Q: What does DFT (r2SCAN) give for CoPdSe₄ (No. 14)?
A: The per-atom electron population of the occupied Co(3d) states is 7.7, the cobalt 3d band centre (filled states only, Fermi level at zero) is -2.05 eV, the per-atom electron population of the occupied Pd(4d) states is 9.0, the palladium 4d band centre (filled states only, Fermi level at zero) is -3.60 eV, the per-atom electron population of the occupied Se(4p) states is 4.3 and the selenium 4p band centre (filled states only, Fermi level at zero) is -4.46 eV.

Task: estimate the DFT (r2SCAN) result for LaZn₆Ga₂ (No. 123).
Answer: per-atom electron population of the occupied Ga(4s) states 1.3, gallium 4s band centre (filled states only, Fermi level at zero) -6.96 eV, per-atom electron population of the occupied Ga(4p) states 2.9 and gallium 4p band centre (filled states only, Fermi level at zero) -3.17 eV

Task: estimate the r2SCAN+rVV10 result for C₂₀H₃₄N₂NiO₁₀ (No. 2).
Answer: per-atom electron population of the occupied N(2p) states 3.5, N 2p-band center vs. VBM (occupied states) -5.38 eV, per-atom electron population of the occupied H(1s) states 0.6, H 1s-band center vs. VBM (occupied states) -6.13 eV, per-atom electron population of the occupied Ni(3d) states 8.3 and Ni 3d-band center vs. VBM (occupied states) -1.59 eV

Q: What does r2SCAN+rVV10 give for Cs2TlInI4 (P2/m)?
A: The per-atom electron population of the occupied Cs(5p) states is 6.0, the Cs 5p-band center vs. VBM (occupied states) is -7.99 eV, the per-atom electron population of the occupied Tl(6s) states is 2.0, the Tl 6s-band center vs. VBM (occupied states) is -4.19 eV, the per-atom electron population of the occupied Tl(6p) states is 0.9 and the per-atom electron population of the occupied In(5s) states is 2.0.